Adsorbed atomic O on clean (001) face of HfO2 in the monoclinic phase (0.95 nm⁻² coverage) was studied in r2SCAN on r2SCAN+rVV10 geometries (remark: the surface is metastable, as it has a lower form), where its change in vacuum level on adsorption (after minus before) equals 0.11 eV.
Intact adsorbed Ti(NMe2)4 on bare Ge(100) in the p(2×2) buckled-dimer reconstruction (0.78 nm⁻² coverage) was studied in r2SCAN on r2SCAN+rVV10 geometries, where its change in vacuum level on adsorption (after minus before) equals -1.49 eV.
Within r2SCAN on r2SCAN+rVV10 geometries, the adsorbed product of the step O-H* + O-InMe2* → (O)2InMe* + CH4 (earlier: InMe3 binds at O-H and loses Me as CH4) on hydroxylated wurtzite ZnO(0001), with 5.6 bridging OH per nm² (coverage 0.92 per nm²) (remark: the slab has an unscreened polarization field; the product may have lower forms) is found to have a change in vacuum level on adsorption (after minus before) of 0.69 eV.
Within r2SCAN on r2SCAN+rVV10 geometries, intact adsorbed Ta(OMe)5 on α-cristobalite SiO2(101) with 4.9 single silanols per nm² (coverage 0.61 per nm²) is found to have a change in vacuum level on adsorption (after minus before) of -0.34 eV.